Calculated properties

C12H12S4 in P21/c, monoclinic was studied in rVV10, where its lowest Γ-point phonon frequency excluding acoustic modes (imaginary reported as negative) equals 17.52 1/cm. Within EAM (force field), Ti2Co3Al3 in P4mm is found to have a lowest Γ-point phonon frequency excluding acoustic modes (imaginary reported as negative) of 136.5 1/cm. Within r²SCAN+D3(BJ), C12H4N4S3 in Pna21, orthorhombic (4.5 GPa) is found to have a lowest Γ-point phonon frequency excluding acoustic modes (imaginary reported as negative) of 31.20 1/cm. Ti8N in P42/mnm, tetragonal was studied in PBEsol, where its lowest Γ-point phonon frequency excluding acoustic modes (imaginary reported as negative) equals -49.96 1/cm. Within PET-OMAD-S (machine-learned potential), Pb3Hg2Sn3S8 in Cm is found to have a lowest Γ-point phonon frequency excluding acoustic modes (imaginary reported as negative) of -45.43 1/cm. Within LDA, double perovskite Sr2CoNbO6 in Fm-3m, cubic is found to have a lowest Γ-point phonon frequency excluding acoustic modes (imaginary reported as negative) of 60.71 1/cm. Within PBEsol, PInO3 in Pnma, orthorhombic is found to have a lowest Γ-point phonon frequency excluding acoustic modes (imaginary reported as negative) of 65.42 1/cm. Within r2SCAN, CaOsF6 in R-3m, rhombohedral is found to have a lowest Γ-point phonon frequency excluding acoustic modes (imaginary reported as negative) of -882.0 1/cm. Within MACE-MPA-0 (machine-learned potential), CoNiAs in P4/nmm, tetragonal is found to have a lowest Γ-point phonon frequency excluding acoustic modes (imaginary reported as negative) of 63.40 1/cm. Within MACE-MPA-0 (machine-learned potential), KPbCoH6 in Cm, monoclinic is found to have a lowest Γ-point phonon frequency excluding acoustic modes (imaginary reported as negative) of -88.55 1/cm. Within PET-OMAD-S (machine-learned potential), ZnGaSnAs3 in Imm2 is found to have a lowest Γ-point phonon frequency excluding acoustic modes (imaginary reported as negative) of 48.32 1/cm. Na3Ag3As2 in R-3m, rhombohedral was studied in PET-OMat-S (machine-learned potential), where its lowest Γ-point phonon frequency excluding acoustic modes (imaginary reported as negative) equals 44.12 1/cm.